{"compound": "Ga6Zn6Ag", "space_group": "#71", "system": "(121) surface", "method": "r2SCAN", "remark": "perhaps lowered by a distortion", "surface energy [J/m^2]": 0.43}
{"compound": "GaAl3P4", "space_group": "P-43m", "system": "(110) surface", "method": "r2SCAN", "surface energy [J/m^2]": 1.01}
{"compound": "Sn2Zn3O7", "space_group": "#36", "system": "(110) surface", "method": "r2SCAN", "surface energy [J/m^2]": 1.48}
{"compound": "V2NiO6", "space_group": "#136", "system": "(210) surface", "method": "r²SCAN+U", "remark": "perhaps lowered by a distortion", "surface energy [J/m^2]": 0.61}
{"compound": "Al4CdO7", "space_group": "#15", "system": "(111) surface", "method": "r2SCAN", "surface energy [J/m^2]": 1.35}
{"compound": "In3La", "space_group": "#221", "system": "(110) surface", "method": "r2SCAN", "surface energy [J/m^2]": 0.86}
{"compound": "GaAl2N3", "space_group": "Cmc21", "system": "(310) surface", "method": "r2SCAN", "surface energy [J/m^2]": 2.22}
{"compound": "CsBrF4", "space_group": "#71", "system": "(110) surface", "method": "r²SCAN+rVV10", "surface energy [J/m^2]": 0.28}
{"compound": "NbI3Cl", "space_group": "C2/m", "system": "(010) surface", "method": "r²SCAN+rVV10", "surface energy [J/m^2]": 0.25}
{"compound": "Al2Ti3", "space_group": "#139", "system": "(105) surface", "method": "r2SCAN", "surface energy [J/m^2]": 1.76}
{"compound": "InHf2N", "space_group": "#194", "system": "(10-11) surface", "method": "r2SCAN", "surface energy [J/m^2]": 1.60}
{"compound": "Tm2MgGe2", "space_group": "P4/mbm", "system": "(210) surface", "method": "r2SCAN", "surface energy [J/m^2]": 1.42}
{"compound": "PbY2Te4", "space_group": "P2/m", "system": "(001) surface", "method": "r2SCAN", "remark": "may be polar", "surface energy [J/m^2]": 0.58}
{"compound": "In4RhPr", "space_group": "#63", "system": "(010) surface", "method": "r²SCAN+rVV10", "surface energy [J/m^2]": 1.18}
{"compound": "Pd2Sr2Ge", "space_group": "#43", "system": "(111) surface", "method": "r2SCAN", "surface energy [J/m^2]": 0.77}
{"compound": "Hf3ZrO", "space_group": "Cm", "system": "(201) surface", "method": "r2SCAN", "surface energy [J/m^2]": 2.04}
{"compound": "HgAgSeF", "space_group": "#51", "system": "(211) surface", "method": "r2SCAN", "surface energy [J/m^2]": 0.21}
{"compound": "CdAg2SiTe2Se2", "space_group": "#5", "system": "(310) surface", "method": "r²SCAN+rVV10", "surface energy [J/m^2]": 0.41}
{"compound": "In2ZnGeN4", "space_group": "#121", "system": "(110) surface", "method": "r2SCAN", "surface energy [J/m^2]": 1.66}
{"compound": "Tm2Hg", "space_group": "Pnma", "system": "(101) surface", "method": "r²SCAN+rVV10", "surface energy [J/m^2]": 1.47}
{"compound": "Hf3Mn2Ga6", "space_group": "Pmmn", "system": "(001) surface", "method": "r2SCAN", "surface energy [J/m^2]": 1.63}
{"compound": "Sn2AlZr5", "space_group": "#140", "system": "(100) surface", "method": "PBEsol", "surface energy [J/m^2]": 1.75}
{"compound": "Be4Co", "space_group": "#87", "system": "(210) surface, no spin", "method": "r2SCAN", "surface energy [J/m^2]": 2.36}
{"compound": "Sc2SiSe", "space_group": "I41/amd", "system": "(100) surface", "method": "r2SCAN", "surface energy [J/m^2]": 0.73}
{"compound": "Sr3Ga2P4", "space_group": "C2/c", "system": "(001) surface", "method": "r²SCAN+U", "surface energy [J/m^2]": 0.67}
{"compound": "RuInCa2O6", "space_group": "#12", "system": "(100) surface", "method": "r2SCAN", "remark": "perhaps lowered by a distortion", "surface energy [J/m^2]": 1.23}
{"compound": "V3Sr5O12F", "space_group": "#176", "system": "(10-12) surface", "method": "r2SCAN", "surface energy [J/m^2]": 0.78}
{"compound": "InMg2LiTe4", "space_group": "#121", "system": "(103) surface", "method": "r²SCAN+rVV10", "surface energy [J/m^2]": 0.56}
{"compound": "CdCa3O4", "space_group": "#59", "system": "(001) surface", "method": "r2SCAN", "surface energy [J/m^2]": 0.84}
{"compound": "GaPdSm", "space_group": "#62", "system": "(201) surface", "method": "r2SCAN", "surface energy [J/m^2]": 1.24}
{"compound": "chalcopyrite GaCuTe2", "system": "(111) surface", "method": "r²SCAN+rVV10", "remark": "may be polar", "surface energy [J/m^2]": 0.61}
{"compound": "ScTi", "space_group": "P-6m2", "system": "(20-21) surface", "method": "r2SCAN", "surface energy [J/m^2]": 1.46}